DFT results

SrCdInBr5 (C2/c, no. 15)
functional: r²SCAN+rVV10
In-site Vzz: 6.97 ×10²¹ V/m²
asymmetry parameter of the electric field gradient at In: 0.35
modulus of the indium nuclear quadrupole coupling e²Qq/h: 130 MHz
In NQR frequency ν_NQR (highest line): 21.5 MHz

C10H10CuN6O6 (P-1, no. 2)
functional: r²SCAN+rVV10
Cu-site Vzz: -7.73 ×10²¹ V/m²
asymmetry parameter of the electric field gradient at Cu: 0.67
modulus of the copper nuclear quadrupole coupling e²Qq/h: 41.1 MHz
Cu NQR frequency ν_NQR (highest line): 22.0 MHz